Calculated properties

With hybrid DFT (HSE06), we obtain for Ag2CdSiSe2Te2 (Fmm2) a theoretical band-gap energy of 0.9 eV.

With DFT (LDA), we obtain for CoPd5 (P-62m) (uud spin arrangement) a theoretical band-gap energy of 0.0 eV.

With MS-B86bl, we obtain for C29H23OP (Cc) (P = 0.5 GPa) a theoretical band-gap energy of 3.7 eV.

With DFT (LDA), we obtain for Mg3HgAg2 (P4/mmm) a theoretical band-gap energy of 0.0 eV.

With r²SCAN+SOC, we obtain for Ta2Si (I4/mcm) (+2.4% strain along [110], no Poisson relaxation) a theoretical band-gap energy of 0.0 eV. As measured, unstrained Ta2Si (I4/mcm) has a band gap of 0 eV (metallic, no gap).

Calculations on TiP-type HfAs (under biaxial strain of +2% in the (0001) plane) with DFT-PBEsol yield a theoretical band-gap energy of 0.0 eV.

With HSE06+D3(BJ), we obtain for 2H-TaSe2 (P63/mmc) (under uniaxial strain of -1% in the [11-20] direction) a theoretical band-gap energy of 0.0 eV. Experimentally, unstrained TaSe2 (2H, P63/mmc) has a band gap of 0 eV (a metal, no gap).

With hybrid DFT (HSE06), we obtain for VCu8 (I4/mmm) (under uniaxial strain of +3% in the [001] direction) (remark: not the ground state) a theoretical band-gap energy of 0.0 eV.

With hybrid DFT (HSE06), we obtain for Si2SO3 (P1) (42% unlike-species pairs, P1 ordering) a theoretical band-gap energy of 5.8 eV.

With DFT-PBEsol, we obtain for CsRbIn2Br4 (C2) (67% unlike-species pairs, C2 ordering) a theoretical band-gap energy of 2.1 eV.

With PBEsol+DMFT, we obtain for Fe3Ni5 (P4/mmm) a theoretical band-gap energy of 0.0 eV.

With r²SCAN+D3(BJ), we obtain for Ga4NAs3 (P3m1) a theoretical band-gap energy of 0.0 eV.

With DFT-PBEsol, we obtain for ZnS (P63mc) (at 5 GPa) a theoretical band-gap energy of 2.3 eV. Experiment gives ZnS (β, F-43m) at ambient pressure a band gap of 3.6 eV (0 K).

Calculations on AuHgGa2 (Cmcm) with TM yield a theoretical band-gap energy of 0.0 eV.

Calculations on BaHg2P2 (P-3m1) (at the lattice parameters of RaHg2P2) with hybrid DFT (HSE06) yield a theoretical band-gap energy of 0.0 eV.

Calculations on CoNi3 (P4/nmm) with hybrid DFT (HSE06) (remark: doubtful: the cell isn't fully relaxed) yield a theoretical band-gap energy of 0.0 eV.